Compound; Space group; Method; 400–700 nm absorption cross section per volume of a sphere in water in the small-particle limit [μm²/μm³]; 700–1350 nm absorption cross section per volume of a sphere in water in the small-particle limit [μm²/μm³]
LaAg3In2; Cmmm; DFT (r2SCAN); 21; 5.5
Mg7Zr2; P-31m; DFT (r2SCAN); 11; 3.5
HfZr2N; Immm; DFT (r2SCAN); 16; 5.2
Nb13Rh3; Amm2; DFT (r2SCAN); 11; 2.9